Calculated properties

crystal; system; theory; remark; Ga 1s binding energy shift in the initial-state approximation, relative to the Ga mean in the pristine film [eV]; Ga 1s binding energy shift in the initial-state approximation, relative to the same atom without the defect [eV]
melt-quenched amorphous InGaZnO4 (quench rate 3 K/ps); "Ga atom (bonded to 4 O; 3.50 Å from the defect) at interstitial H (charge +1; as a hydroxyl; nearest metals Zn at 2.5 Å, Zn at 2.6 Å, In at 2.7 Å, Zn at 2.9 Å and Zn at 3.0 Å)"; r²SCAN; "not checked against measurements; a learned potential made the glass; without the cell's charged background, about 0.2 eV higher per unit of positive charge; with the core hole its sign may differ"; -0.30; 0.01